First-principles data

r²SCAN gives Y<sub>4</sub>IrTe (space group Pnma) a total m<sub>s</sub> (with SOC) of 0.35 μB per formula unit.
r²SCAN predicts that Ta<sub>3</sub>C<sub>2</sub>As (space group P6<sub>3</sub>/mmc) has a density of electronic states at ε<sub>F</sub> of 0.44 per eV per atom.
r²SCAN gives Pd<sub>2</sub>CuBi (space group P4/mmm) an unscreened intraband plasma energy of 5.25 eV, a minimum unscreened plasma energy over polarizations of 4.79 eV, a first (lowest) plasmon energy of 11.62 eV, a plasmonic quality factor −ε<sub>1</sub>/ε<sub>2</sub> at 633 nm of 0.46, a solar absorptance at zero transmittance of 34 % and a light transmittance τ<sub>v</sub> of a 10 nm layer of 23 %.
r2SCAN+rVV10 predicts that C<sub>36</sub>H<sub>30</sub>N<sub>4</sub> (space group P-1) has a mean C Bader volume of 9.6 Å3, a mean H Bader volume of 6.9 Å3 and a mean N Bader volume of 23.0 Å3.
r²SCAN gives YFe2As2 (space group I4/mmm) a largest magnetic moment from the spin density integrated over an atomic sphere of 2.87 μ_B.
r²SCAN predicts that K<sub>2</sub>CuPdF<sub>6</sub> (space group I4/mmm) has a calculated direct band gap of 1.01 eV.
r²SCAN gives BaSrCeZrO<sub>6</sub> (space group P-1) a convex hull distance ΔE<sub>hull</sub> of 37 meV/atom, an atomization energy per atom of 6.54 eV atom⁻¹ and a ρ of 5.92 g/cc.
r²SCAN predicts that La<sub>2</sub>Ru<sub>3</sub>Zn (space group R-3m) has a largest magnetic moment from the spin density integrated over an atomic sphere of 0.78 μ_B.